First-principles data

Within scattering in proportion to the density of states in r2SCAN with spin-orbit coupling, MgZrNi2Bi2 [I-42d] (temperature: 300) is found to have an undoped Seebeck coefficient at room temperature (scattering rate proportional to the DOS) of 447 uV/K.
CaAuAs [P63/mmc] (temperature: 300) was studied in scattering in proportion to the density of states in r2SCAN with spin-orbit coupling, where its undoped Seebeck coefficient at room temperature (scattering rate proportional to the DOS) equals 10 uV/K.